Simulation summary

r2SCAN+rVV10 run on Ru(0001), with a quarter layer of O in hcp hollows (2×2), after adsorbing 15.9 Cl per nm², 1.01 nm² cell (remark: a rebuilt layer, which a real surface needn't reach; from a provisional projection) finished: mean Cl-Ru ICOHP for added Cl bonded to 2 Ru = -2.60 eV, ICOBI_avg (Cl–Ru) for added Cl with 2 Cl–Ru bonds = 0.43